Simulation summary

Calculations on Ta4NbAs2P3 [No. 194] with DFT-r2SCAN yield a net magnetization of 0.0 Bohr magnetons per atom.
With optB86b-vdW, we obtain for K2PdSe2 [Immm] a net magnetization of 0.0 Bohr magnetons per atom.
Calculations on CoMn(TeO3)2 [No. 26] with r²SCAN+U yield a net magnetization of 0.3 Bohr magnetons per atom.
With r²SCAN+U, we obtain for CsFeCr2O8 [No. 147] a net magnetization of 0.0 Bohr magnetons per atom.
Calculations on Cs3Au3Sb2 [No. 67] with DFT-r2SCAN yield a net magnetization of 0.0 Bohr magnetons per atom.
With r²SCAN+U, we obtain for VO2 [I4/mmm] a net magnetization of 0.0 Bohr magnetons per atom.
Calculations on Hf2FeCoAs2 [P-4m2] with DFT-PBE yield a net magnetization of 0.2 Bohr magnetons per atom.
With DFT-r2SCAN, we obtain for BaCu2S2 [No. 164] a net magnetization of 0.0 Bohr magnetons per atom.
With DFT-r2SCAN, we obtain for K6CdO4 [P63mc] a net magnetization of 0.0 Bohr magnetons per atom.
With DFT-r2SCAN, we obtain for V6CoSb [No. 200] (remark: the magnetic order is undecided) a net magnetization of 0.0 Bohr magnetons per atom.
With r²SCAN+U+rVV10, we obtain for RbCrCl3 [No. 12] a net magnetization of 0.0 Bohr magnetons per atom.
With r²SCAN+rVV10, we obtain for CaSnBr4 [No. 12] a net magnetization of 0.0 Bohr magnetons per atom.
Calculations on LiBa4B3N6 [No. 229] with DFT-r2SCAN yield a net magnetization of 0.0 Bohr magnetons per atom.
Calculations on SrEu(CO3)2 [R3m] with r²SCAN+rVV10 (remark: the magnetic order is undecided) yield a net magnetization of 0.7 Bohr magnetons per atom.
Calculations on V6MoGe6 [No. 191] with DFT-r2SCAN yield a net magnetization of 0.0 Bohr magnetons per atom.
With DFT-PBE, we obtain for NdScSb [No. 139] (remark: 4f moments left out) a net magnetization of 0.0 Bohr magnetons per atom.